Calculated properties

Q: What does PBE give for the hexagonal close-packed Ni(11-20) surface (7.5-Å-thick slab)?
A: The work function is 4.43 eV.
Measurements on Ni (A1 (fcc), Fm-3m) find a work function of 5.01 eV (photoelectric emission).

Q: What does LDA give for the O4TiV(010) surface (space group Cmmm) (13.0-Å-thick slab)?
A: The work function is 5.50 eV.

Q: What does LDA give for the B20 NiSi(001) surface (space group P213) (6.7-Å-thick slab)?
A: The work function is 4.74 eV.
Experimentally, NiSi (Pnma) has a work function of 4.7 eV.

Q: What does PBEsol give for the (010) surface of Ta3CN2 (space group Imm2) (9.0 Å film)?
A: The work function is 4.68 eV.

Task: estimate the PW91 result for the HfO4Ta(101) surface (space group P4/mmm) (11.5-Å-thick slab).
Answer: work function 3.16 eV

Task: estimate the r²SCAN result for the As2CdSn(11-20) surface (space group R-3m) (6.0-Å-thick slab).
Answer: work function 4.59 eV

Task: estimate the PBE result for the (11-20) surface of Cs2GeCS (space group P-6m2) (7.1 Å film) (remark: doubtful: the cells may differ in a second way, such as a distortion that only some of them made, so their differences needn't come from the stated change).
Answer: work function 3.56 eV

Q: What does r²SCAN+D3(BJ) give for the hexagonal antiperovskite Ba3NNa(11-20) surface (16.7-Å-thick slab)?
A: The work function is 2.56 eV.

Q: What does PBE give for the (110) surface of MnZn (space group Pm-3m) (17.0 Å film) (remark: not the ground state)?
A: The work function is 4.61 eV.

Q: What does PBEsol give for the GePd2Si(100) surface (space group Pmn21) (5.2-Å-thick slab)?
A: The work function is 4.59 eV.

Q: What does PBEsol give for the CoCuNi(11-20) surface (space group P3m1) (4.9-Å-thick slab)?
A: The work function is 4.53 eV.

Q: What does PBEsol give for the (11-20) surface of Ti2CoCuSb2 (space group R3m) (4.2 Å film)?
A: The work function is 4.33 eV.

Q: What does r²SCAN give for the AgHg2InY4(11-20) surface (space group R-3m) (5.2-Å-thick slab)?
A: The work function is 3.52 eV.

Task: estimate the PBE result for the GeSi3Ti2(110) surface (space group C2221) (6.0-Å-thick slab).
Answer: work function 4.50 eV

Task: estimate the revPBE+D3 result for a (11-20) thin film of AgAl (about 9 Å thick, with tin in place of the outermost aluminum).
Answer: work function 3.91 eV

Q: What does r²SCAN give for the (10-10) surface of MgYAg (space group P-62m) (19.6 Å film)?
A: The work function is 3.21 eV.

Q: What does AM05 give for the MoW(010) surface (space group Cmmm) (8.9-Å-thick slab)?
A: The work function is 4.72 eV.

Q: What does PBEsol give for the Hg(11-20) surface (space group P63/mmc) (21.1-Å-thick slab)?
A: The work function is 4.72 eV.
Experimentally, Hg (solid, R-3m) has a work function of 4.49 eV.

Q: What does PBE give for a freestanding sheet of S2V (space group P-3m1) (thickness 1 layer)?
A: The work function is 5.42 eV.

Q: What does LDA give for the CoFe(010) surface (space group Cmmm) (10.0-Å-thick slab)?
A: The work function is 5.28 eV.

Q: What does PBEsol give for a (11-20) thin film of NTa (about 7 Å thick, with tungsten in place of the outermost tantalum)?
A: The work function is 4.84 eV.

Task: estimate the PBEsol result for the Co2MoTa3(110) surface (space group Fmm2) (6.4-Å-thick slab).
Answer: work function 4.50 eV

Q: What does PBE give for the alpha-B(0001) surface (4.2-Å-thick slab)?
A: The work function is 5.16 eV.
Experimentally, B (phase not stated) has a work function of 4.5 eV (photoelectric).

Task: estimate the PBE+D3(BJ) result for a freestanding sheet of PtSTe (space group P63mc) (5 layers thick) (remark: doubtful).
Answer: work function 4.22 eV

Q: What does PBEsol give for the Mo2N(11-20) surface (space group R-3m) (4.4-Å-thick slab)?
A: The work function is 4.06 eV.
In the lab, Mo2N (phase not stated) shows a work function of 5.33 eV.

Task: estimate the WC result for the Co2Si2Zr(100) surface (space group I4/mmm) (5.6-Å-thick slab).
Answer: work function 4.29 eV

Task: estimate the r²SCAN result for the Au2CuSn(110) surface (space group P4mm) (7.5-Å-thick slab).
Answer: work function 4.62 eV

Q: What does PBE give for a (0001) thin film of Si2Ta (about 11 Å thick, with niobium in place of the outermost tantalum)?
A: The work function is 4.08 eV.

Q: What does optB88-vdW give for the IrLaP(110) surface (space group I41md) (5.8-Å-thick slab)?
A: The work function is 3.46 eV.

Task: estimate the PBEsol result for a (100) film of SnSb (about 15 Å thick, with Ge for the outermost Sn).
Answer: work function 4.47 eV

Q: What does PBE give for the MoW2(001) surface (space group Fmmm) (13.5-Å-thick slab)?
A: The work function is 4.78 eV.

Q: What does LDA give for the Al2AsSb(11-20) surface (space group R3m) (6.3-Å-thick slab)?
A: The work function is 5.11 eV.